Simulation summary

Sr2CuGe (R3m)
functional: PBEsol
remark: doubtful: two programs disagree under PBEsol
net magnetic moment μ: 0.07 Bohr magnetons per atom

tetragonal Co5USi3 (P4/mmm, tetragonal), +2.25% biaxial strain in the (001) plane, other dimensions held
functional: HSE06
remark: doubtful: a control may not isolate what it is meant to, or may not be quite as described
net magnetic moment μ: 0.94 Bohr magnetons per atom

trigonal TaSnS2Te2 (P3m1, trigonal)
functional: r²SCAN+D3(BJ)
mean atomic volume: 25.4 Å^3/atom

rhombohedral WGa3Sc3O12 (R3, rhombohedral)
functional: OFR2
hole effective mass (harmonic mean over directions): 2.771 mₑ

triclinic PdCoPt6Fe8 (P-1, triclinic), at 5 GPa
functional: r2SCAN
density of states N(E) averaged over approximately EF ± 0.4 eV: 0.509 states/eV per atom
electron spin polarization in an energy window around EF: -54.06 %
highest spin moment of any atom: 3.310 μ_B

YNbO4 (I41/amd)
functional: r2SCAN
K0: 137 GPa

NdSF (P4/nmm)
functional: HSE06
calculated energy band gap: 2.08 eV
lab value: optical gap 2.6 eV (tetragonal, PbFCl type, diffuse reflectance)

orthorhombic Ag3RhLa4 (Pmm2, orthorhombic), -1.5% biaxial strain in the (100) plane
functional: PBEsol
calculated energy band gap: 0.00 eV

trigonal Sn2CaS3 (P-3m1, trigonal), at 1.5 GPa
functional: PBEsol
mean atomic volume: 23.1 Å^3/atom

ScGeBiTe4, free-standing 2D crystal, +1.5% biaxial strain in its plane
functional: PBEsol
remark: doubtful
electron affinity: 4.92 eV

rhombohedral InNaO2 (R-3m, rhombohedral)
functional: TPSS
remark: doubtful: it includes the strain energy of another functional's geometry
formation energy: -1.69 eV atom⁻¹

tetragonal Zn2ZrSb (I-4m2, tetragonal)
functional: PBEsol
C13: 56.55 GPa
C33: 201.1 GPa
C44: 72.95 GPa
VRH Poisson's ratio: 0.238
longitudinal wave speed cL in a polycrystal: 4.954 km s⁻¹
S-wave velocity of the polycrystalline material: 2.904 km s⁻¹